Calculations on the (v<sub>Ga</sub> + v<sub>P</sub>) complex in zinc-blende GaP (charge +1, spin 1/2, about Cs symmetry, nucleus: P with 3 Ga at 2.35 Å, with the most spin) with DD-PBE0 on HSE06 geometries (remark: the isotropic part lacks core polarization) yield a ³¹P isotropic hyperfine interaction a<sub>iso</sub> of 390 MHz and a dipolar ³¹P hyperfine coupling T (A∥ = A<sub>iso</sub> + 2T) of 179 MHz. With HSE, we obtain for O on P's site in zinc-blende InP (F-43m) (charge 0, spin 1/2, about Td symmetry, nucleus: P with 4 In at 2.56 Å, 7.23 Å from the atom with the most spin, mean of 12 alike, the lower in isotropic coupling's size of 2 such) (remark: the isotropic part lacks core polarization) a ³¹P isotropic hyperfine interaction a<sub>iso</sub> of 3.15 MHz and a dipolar ³¹P hyperfine coupling T (A∥ = A<sub>iso</sub> + 2T) of 0.30 MHz.